First-principles data

(101)-oriented alpha-cristobalite SiO2 with a silanol number of 4.9 OH/nm2 (all single silanols), reaction O-Si(OEt)3* + NH2 → O-Si(OEt)2(OCHMe)* + NH3 (hydrogen abstraction by a radical; following O-H* + Si(OEt)4 → O-Si(OEt)3* + EtOH; the grafted Si is bonded to one O of the surface), in-plane supercell area of 1.63 nm² by transition-state theory on HSE06-D3(BJ)//r2SCAN+rVV10 (remark: not checked against measurements; depends by tenths of an eV on whether the radical is hydrogen-bonded; depends on whether the radical takes a hydrogen bond) => log10 of the gas-surface reaction rate per available site (s⁻¹) at a reactant partial pressure of 1 Torr and 100 °C 2.1, log10 of the gas-surface reaction rate per available site (s⁻¹) at a reactant partial pressure of 1 Torr and 200 °C 2.3, log10 of the gas-surface reaction rate per available site (s⁻¹) at a reactant partial pressure of 1 Torr and 300 °C 2.5, log10 of the gas-surface reaction rate per available site (s⁻¹) at a reactant partial pressure of 1 Torr and 400 °C 2.6, log10(k/s⁻¹) from the adsorbed state at 100 °C 8.6, log10(k/s⁻¹) from the adsorbed state at 200 °C 9.0
H-passivated Ge(110), reaction GeH3SiH3(g) + H* → SiH3* + GeH4(g) (exchange with a surface group; the two bonds swap partners) at a surface Ge atom, A = 1.36 nm² per surface cell by transition-state theory on ωB97M-V//r2SCAN+rVV10 (remark: not checked against measurements) => log10 of the rate in s⁻¹ per unoccupied site for gas-phase reactant at 1 Torr crossing the barrier at 300 °C -18.7, log10 of the rate in s⁻¹ per unoccupied site for gas-phase reactant at 1 Torr crossing the barrier at 400 °C -15.5, log10 of the rate in s⁻¹ per unoccupied site for gas-phase reactant at 1 Torr crossing the barrier at 500 °C -13.2, log10(k/s⁻¹) from the adsorbed state at 300 °C -10.2, log10(k/s⁻¹) from the adsorbed state at 400 °C -6.8, log10(k/s⁻¹) from the adsorbed state at 500 °C -4.3
H-passivated Si(111), reaction GeH3SiH3(g) + H* → GeH3* + SiH4(g) (exchange with a surface group; the molecule's Ge atom gives one of its own H atoms to the leaving group, and takes the surface's) at a surface Si atom, in-plane supercell area of 1.15 nm² by transition-state theory on HSE06-D3(BJ)//r2SCAN+rVV10 with a CCSD(T) cluster correction (remark: not checked against measurements) => log10 of the gas-surface reaction rate per available site (s⁻¹) at a reactant partial pressure of 1 Torr and 400 °C -6.9, log10 of the gas-surface reaction rate per available site (s⁻¹) at a reactant partial pressure of 1 Torr and 600 °C -4.6, log10 of the gas-surface reaction rate per available site (s⁻¹) at a reactant partial pressure of 1 Torr and 800 °C -3.1, log10 of the gas-surface reaction rate per available site (s⁻¹) at a reactant partial pressure of 1 Torr and 1000 °C -2.0, log10(k/s⁻¹) from the adsorbed state at 400 °C 1.4, log10(k/s⁻¹) from the adsorbed state at 600 °C 4.1
β-Si3N4(0001) with 6.0 NH2 and 6.0 NH per nm², reaction N-SiH2(NEt2)* + NH2 → N-SiH2(NEtCHMe)* + NH3 (hydrogen abstraction by a radical; following N-H* + SiH2(NEt2)2 → N-SiH2(NEt2)* + HNEt2; the grafted Si is bonded to one NH of the surface), 1.50 nm² cell by transition-state theory on HSE06-D3(BJ)//r2SCAN+rVV10 with a ωB97M-V cluster correction (remark: not checked against measurements) => log10 of the gas-surface reaction rate per available site (s⁻¹) at a reactant partial pressure of 1 Torr and 100 °C 1.4, log10 of the gas-surface reaction rate per available site (s⁻¹) at a reactant partial pressure of 1 Torr and 200 °C 1.9, log10 of the gas-surface reaction rate per available site (s⁻¹) at a reactant partial pressure of 1 Torr and 300 °C 2.3, log10 of the gas-surface reaction rate per available site (s⁻¹) at a reactant partial pressure of 1 Torr and 400 °C 2.6